Computed values

formula; space group; case; functional; result
Be3O4Sr; P-62c, no. 190; temperature: 300, mass of: Sr, mass: 16.0; Boltzmann equation in r2SCAN, with Sr's mass set to 16; "average lattice thermal conductivity at 300 K (BTE, r2SCAN) with the atomic mass of one element changed 11.95 W m⁻¹ K⁻¹; lattice thermal conductivity along the most conductive direction at 300 K (BTE, r2SCAN, atomic mass of one element changed) 12.11 W m⁻¹ K⁻¹; lattice thermal conductivity along the least conductive direction at 300 K (BTE, r2SCAN, one element's atomic mass modified) 11.63 W m⁻¹ K⁻¹; κ_lat anisotropy ratio (max/min) at 300 K from the r2SCAN phonon BTE with mass substitution on a single element 1.04; isotopically pure average lattice thermal conductivity at 300 K (r2SCAN, BTE, one element's mass changed) 11.97 W m⁻¹ K⁻¹; mean relative phonon linewidth at 300 K (BTE, r2SCAN, one element's mass changed) 1.77 %"
Ca2In2S5; P-3m1, no. 164; -; r2SCAN; "ρ_calc 3.40 g/cm3; decomposition energy (negative if stable) 29 meV atom⁻¹; E_coh 4.13 eV per atom"